Computed values

ScPd2Ni [P4/mmm], neutral Pd-on-Ni antisite, 32-atom cell, from the pure elements by r2SCAN (remark: doubtful) → E_f -0.74 eV
ZrPdSi [Pnma], neutral silicon-on-palladium antisite defect, 24-atom supercell, elemental reference states by HSE06 (remark: doubtful: it includes the strain energy of another functional's geometry) → E_f 2.00 eV
La5Ru3Ga2 [I2_13], neutral lanthanum monovacancy (16-fold site), 40-atom supercell, elemental reference states by r2SCAN+SOC (remark: doubtful: it includes the strain energy of another functional's geometry) → E_f 2.84 eV
LaAgCdP2 [P3m1], neutral Cd vacancy, 45-atom cell, from the pure elements by SCAN+rVV10 (remark: doubtful: it includes the strain energy of another functional's geometry) → E_f 2.24 eV
Ca2ZnGa7 [P-4m2], neutral C interstitial, 30-atom cell, from the pure elements by PET-OMAD-S (machine-learned potential) → E_f 2.62 eV
Si2C3 [Cm], neutral carbon monovacancy (site 3 of 6), in the silicon-rich limit, using a cell of 50 atoms by HSE06 → E_f 4.27 eV
Mn2GeI6 [P-31m], neutral copper interstitial, 27-atom supercell, elemental reference states by r2SCAN+rVV10 (remark: not the ground state) → E_f 2.11 eV
IrRhIn2 [P4/mmm], neutral rhodium-on-indium antisite defect, 32-atom supercell, elemental reference states by r2SCAN → E_f 1.47 eV
Ga5Al3Se4S4 [P3m1], neutral aluminum-on-gallium antisite defect (site 2 of 5), 48-atom supercell, elemental reference states by rVV10 → E_f -0.40 eV
Sc3TiN4 [Cmmm], neutral scandium monovacancy (site 1 of 2), 32-atom supercell, elemental reference states by MACE-MPA-0 (machine-learned potential) → E_f 4.80 eV
BaLaRu2Ge2 [P4mm], neutral ruthenium-on-germanium antisite defect (site 1 of 2), 24-atom supercell, elemental reference states by HSE06 (remark: doubtful: it includes the strain energy of another functional's geometry) → E_f 3.04 eV
In2GaAl4P7 [Imm2], neutral gallium-on-phosphorus antisite defect (next to 4 Al), 28-atom supercell, elemental reference states by vdW-DF-C09 (remark: doubtful: it includes the strain energy of another functional's geometry) → E_f 3.46 eV